Simulation summary

| formula | space group | method | result |
|---|---|---|---|
| Al2 Ga1 P2 Sb1 | I-4m2, No. 119 | PBEsol on HSE06 bands + SOC | spherically averaged electron mobility μ<sub>n</sub> (300 K) 354.5 cm²/Vs; basal-plane electron mobility at room temperature 483.5 cm²/Vs; 300 K electron mobility along the crystallographic c-axis 96.35 cm²/Vs; orientation-averaged mobility of holes at room temperature 585.6 cm²/Vs; hole mobility perpendicular to the c axis at room temperature 712.7 cm²/Vs; hole mobility parallel to c at room temperature 331.4 cm²/Vs |
| K1 Li1 Mg1 Te2 | I-4m2, No. 119 | PBEsol on HSE06 bands + SOC | spherically averaged electron mobility μ<sub>n</sub> (300 K) 108.1 cm²/Vs; basal-plane electron mobility at room temperature 113.7 cm²/Vs; 300 K electron mobility along the crystallographic c-axis 96.90 cm²/Vs |